r2SCAN+SOC predicts that Cu2SrBaSb2 (#44) (remark: doubtful: it includes the strain energy of another functional's geometry) has a ΔH_mix relative to BaCuSb (P63/mmc) and SrCuSb (P63/mmc) of 9.510 meV/atom.